DFT results

Compound & Space group & Method & Remark & ΔE$_f$ [eV/atom] \\
\hline
Nb2CoAl4 & Cm & r2SCAN+rVV10 & doubtful: it includes the strain energy of another functional's geometry & -0.3 \\
AgAlGeSe4 & I-4 & mBEEF & - & -0.5 \\